Computed values

transition-state theory on optB88-vdW//r²SCAN+rVV10 gives the reaction MoCl5 → MoCl4* + Cl* at a full inhibitor layer of (dimethylamino)trimethylsilane (bound by SiMe3(NMe2) + H* → SiC3H9* + C2H7N; 3.0 per nm²), less one molecule per cell, on hydroxylated m-ZrO2(-111) with 4.5 bridging OH/nm² (A = 1.33 nm², P = 10 Pa) (remark: not checked against measurements; with estimated vibrations) a log10 of the rate constant of the reaction from the adsorbed state in s⁻¹ (400 °C) of 9.3.

transition-state theory on optB88-vdW//r²SCAN+rVV10 predicts that the reaction [C3H9O3Si]* + HfCp(NMe2)3 → NMe2* + [C3H9O3Si]Hf(C5H5)(NMe2)2* (HfCp(NMe2)3 = (cyclopentadienyl)tris(dimethylamido)hafnium) at a full inhibitor layer of trimethoxy(phenyl)silane (bound by SiPh(OMe)3 → SiC9H13O3* + ½ H2; 1.3 per nm²) on clean W(110) surface (A = 1.48 nm², P = 10 Pa) (remark: not checked against measurements; with estimated vibrations) has a log10 of the rate constant of the reaction from the adsorbed state in s⁻¹ (250 °C) of -15.5.

transition-state theory on rev-vdW-DF2//r²SCAN+rVV10 gives the reaction RuCp2 → C10H9Ru* + H* (by C-H scission, with the H going to the surface's N; RuCp2 = bis(cyclopentadienyl)ruthenium) at a full inhibitor layer of 3-hexyne (bound by hexyne → C6H9* + ½ H2; 2.8 per nm²), less one molecule per cell, on TiN(100) (clean surface) (A = 1.78 nm², P = 10 Pa) (remark: not checked against measurements; with estimated vibrations) a log10 of the rate constant of the reaction from the adsorbed state in s⁻¹ (250 °C) of 0.2.

transition-state theory on HSE06-D3(BJ)//r²SCAN+rVV10 gives the reaction O-H* + HfCp(NMe2)3 → O-Hf(C5H5)(NMe2)2* + HNMe2 (HfCp(NMe2)3 = (cyclopentadienyl)tris(dimethylamido)hafnium) at a full inhibitor layer of hexanethiol (bound by HexSH + OH* → C6H13S* + H2O; 4.2 per nm²) on amorphous HfO2 film surface with an areal OH density of 6.7/nm² (A = 1.19 nm², P = 10 Pa) (remark: not checked against measurements; from a constrained structure, not a true saddle; one patch of a glass that a learned potential made; with estimated vibrations) a log10 of the rate constant of the reaction from the adsorbed state in s⁻¹ (250 °C) of -39.9.

transition-state theory on optB88-vdW//r²SCAN+rVV10 gives the reaction pyrrole → NC4H4* + H* (by N-H scission, opening one of the surface's Si-O bonds) on amorphous SiO2 film surface with an areal OH density of 4.1/nm² (A = 1.45 nm², P = 10 Pa) (remark: r2SCAN+rVV10 missed its lab check on sticking probabilities; one patch of a glass that a learned potential made; the adsorbed and transition states count from slightly different forms of the surface; the slab has a lower form; with estimated vibrations) a log10 of the rate constant of the reaction from the adsorbed state in s⁻¹ (250 °C) of -8.8.

transition-state theory on HSE06-D3(BJ)//r²SCAN+rVV10 gives the reaction Ru(tmm)(CO)3 → RuC7H6O3(NH2)* (in which the surface's Si-N bond parts, with what it took from the surface in brackets; Ru(tmm)(CO)3 = tricarbonyl(trimethylenemethane)ruthenium) on amorphous Si3N4, surface groups: 4.3 NH2/nm² + 4.3 NH/nm² (A = 1.16 nm², P = 10 Pa) (remark: r2SCAN+rVV10 missed its lab check on sticking probabilities; its edge-sharing tetrahedra may be unusually reactive; one patch of a glass that a learned potential made; the slab has a lower form; with estimated vibrations) a log10 of the rate constant of the reaction from the adsorbed state in s⁻¹ (250 °C) of -4.8.

transition-state theory on HSE06-D3(BJ)//r²SCAN+rVV10 predicts that the reaction Mo(NMe2)4 → Mo(NMe2)3* + NMe2* (with one of the surface's OH pulled off it and onto the Mo in the product's settled form, so that the unit has no bond to the surface; Mo(NMe2)4 = tetrakis(dimethylamido)molybdenum) on amorphous Al2O3 film surface with an areal OH density of 7.2/nm² (A = 1.11 nm², P = 10 Pa) (remark: r2SCAN+rVV10 missed its lab check on sticking probabilities; a higher saddle may lie on the way; a lower, reacted state exists; a structure isn't fully relaxed; crowded by its periodic images; one patch of a glass that a learned potential made; other bonds change too; the slab has a lower form; with estimated vibrations) has a log10 of the rate constant of the reaction from the adsorbed state in s⁻¹ (250 °C) of 0.5.

transition-state theory on optB88-vdW//r²SCAN+rVV10 gives the reaction Si-H* + MoO2Cl2 → Si-MoO2Cl* + HCl at a full inhibitor layer of butylphosphonic acid (bound by BuPO3H2 + H* → PC4H10O3* + H2; 5.1 per nm²) on H-passivated Si(100)-2×1 with each dimer atom bonded to one H (A = 1.18 nm², P = 10 Pa) (remark: not checked against measurements; from a constrained structure, not a true saddle; other bonds change too; with estimated vibrations) a log10 of the rate constant of the reaction from the adsorbed state in s⁻¹ (400 °C) of -22.6.